BEEF-vdW predicts that cubic RuTi3 [No. 225] has a formation enthalpy of -0.3 eV atom⁻¹.
hybrid DFT (HSE06) gives NiFe5 [P2/m] a theoretical bandgap energy of 0.0 eV.
rVV10 gives monoclinic ReMo2SSe5 [No. 8] a bulk modulus K of 48 GPa.
hybrid DFT (HSE06) predicts that tetragonal Al4CoMn [No. 123] has a volume of 13 Å³/atom.